With RPBE//r²SCAN+rVV10, we obtain for the reaction CH3* → CH3(g) (desorption of a radical) at a surface As adatom on otherwise clean GaAs(111)B-2×2 (with a bare neighbouring As atom, 1.66 nm² surface cell) (remark: not checked against measurements) a ΔE<sub>des</sub> of 0.66 eV.
With transition-state theory on rev-vdW-DF2//r²SCAN+rVV10, we obtain for the reaction [C5H7O2]* + Mo(MeCp)(CO)2(NO) → [C5H7O2]Mo(MeCp)(CO)(NO)* + CO (Mo(MeCp)(CO)2(NO) = dicarbonyl(methylcyclopentadienyl)(nitrosyl)molybdenum) at a full inhibitor layer of acetylacetone (enol) (bound by Hacac + NH2* → C5H7O2* + NH3; 3.4 per nm²) on a-Si<sub>3</sub>N<sub>4</sub> surface bearing 4.3 NH<sub>2</sub> groups and 4.3 NH groups per nm² (A = 1.16 nm², P = 10 Pa) (remark: not checked against measurements; from a constrained structure, not a true saddle; its edge-sharing tetrahedra may be unusually reactive; one patch of a glass that a learned potential made; the slab has a lower form; with estimated vibrations) a common logarithm of the net per-site reaction rate in s⁻¹ at 150 °C, competition from other reactions ignored of -15.2, a common logarithm of the net per-site reaction rate in s⁻¹ at 250 °C, competition from other reactions ignored of -12.6 and a common logarithm of the net per-site reaction rate in s⁻¹ at 350 °C, competition from other reactions ignored of -10.8.
Calculations on a Ga atom (neighbours O at 1.83, 1.86 and 1.89 Å; H at 1.61 Å; nearest metal In at 3.02 Å; 1.61 Å from the defect) at an O vacancy holding two H (charge 0; as two H on metals; the missing O was bonded to 1 In, 1 Ga and 1 Zn; nearest metals Zn at 1.9 Å, Ga at 1.9 Å, In at 2.3 Å, Zn at 3.4 Å and Zn at 3.5 Å) in amorphous 5:1:6 indium-gallium-zinc oxide with r2SCAN (remark: not checked against measurements; a learned potential made the glass; with the core hole its sign may differ) yield a Ga 1s binding energy shift in the initial-state approximation, relative to the Ga mean in the pristine film of 0.24 eV and a defect-induced initial-state shift in the Ga 1s binding energy of the same atom of 0.37 eV.
Calculations on SiH<sub>2</sub>Cl<sub>2</sub>(ads) → SiH<sub>2</sub>Cl(ads) + Cl(ads) on the Co(0001) surface with optB88-vdW//rev-vdW-DF2 (remark: the same calculation in rev-vdW-DF2 missed its lab check; it probably has a faster way to split; only an estimate, as no saddle converged; a reactant or product has no intact minimum) yield an E<sub>a</sub>,app (from the gas-phase reactant) of -0.37 eV.
Calculations on a surface O atom (bonded to H and Si; 3.3 Å below the surface's top heavy atom; one of 4 alike) of (101) surface of α-cristobalite SiO<sub>2</sub> bearing 2.4 trimethylsiloxy and 2.4 OH groups per square nanometer with r²SCAN ΔSCF on r²SCAN+rVV10 geometries (remark: its lab check passed, but had no case like this; one of several forms of this termination) yield an O 1s BE (vs. E<sub>vac</sub>, one-point calibration to experiment) of 537.76 eV, a XPS chemical shift of O 1s from the substrate component of 0.49 eV, an O 1s CLS in the initial-state approximation, relative to the substrate peak of -0.01 eV and a final-state relaxation term in BE(O 1s) − BE(substrate O 1s) of 0.50 eV.
With DD-RSH-CAM, we obtain for a Ru-for-Sb substitution in α-Sb<sub>2</sub>Te<sub>3</sub> (remark: this method missed its lab check) an upper limit of the stable charge-state range of 0.00 e and a lowest stable defect charge state of -1 e.
With rev-vdW-DF2, we obtain for surface-bound AlCl₃ on aluminum-terminated Al₃Ti(110) a change in zero-point energy upon adsorption of 0 eV, a Bader charge on the adsorbate (net) of -1.22 e, a ΔΦ (after minus before adsorption) at one adsorbate per 1.4 nm² of 0.57 eV and an ω<sub>max</sub> of the adsorbate (harmonic) of 444 1/cm.
Calculations on one Xe atom in porous low-k organosilicate glass (SiCOH) with two methyl groups per three Si atoms (simulated as Si<sub>27</sub>C<sub>18</sub>O<sub>45</sub>H<sub>54</sub>) (lowest-energy interstitial site of one cell, centre 2.95 Å from the nearest pristine host atom, shortest contact with the host Xe···H 3.23 Å) with r²SCAN on r²SCAN+rVV10 geometries (remark: not checked against measurements; the glass is a bond-switching model) yield a solution energy E<sub>sol</sub> (gas-phase reference, negative = bound) of -0.06 eV.